DFT results

Cs2CaF4 [I4/mmm] | r2SCAN | highest polar longitudinal frequency: 443 cm-1
Er(SeO3)Cl [Pnma, #62] | r2SCAN | formation energy: -2.25 eV per atom
gamma-Li2BeSiO4 | r2SCAN (remark: without LO-TO splitting) | highest zone-center phonon frequency: 1005 cm⁻¹
CuSc5S8 [F-43m, #216], p-type carriers | HSE06 + spin-orbit coupling | Seebeck coefficient at 600 K (doping 1e+18 per cm³): 745 μV/K | Seebeck coefficient at 600 K (doping 1e+19 per cm³): 546 μV/K | Seebeck coefficient at 600 K (doping 1e+20 per cm³): 349 μV/K | Seebeck coefficient at 600 K (doping 1e+21 per cm³): 157 μV/K
Hf2RuPdSb2 [I-42d, #122] | r2SCAN | electronic permittivity: 16.1 | ionic permittivity: 6.65 | refractive index: 4.01 | birefringence: 0.023 | reflectance below the gap: 0.361 | electronic polarisability: 24.9 Å³ per formula unit
ReO2F3 [P21/c, #14] | HSE06 | electronic permittivity: 2.66 | refractive index: 1.63 | birefringence: 0.114 | reflectance below the gap: 0.057 | electronic polarisability: 6.68 Å³ per formula unit
C4H14MnN8O6 [P-1, #2] | r2SCAN+rVV10 | energy above hull: 185 meV/atom | cohesive energy: 4.25 eV/atom | density: 1.75 g/cm³
HgGa2Se2 [R-3m, #166] | r2SCAN + spin-orbit coupling | undoped conductivity over relaxation time (900 K): 0.0018 ×10¹⁸ per Ω m s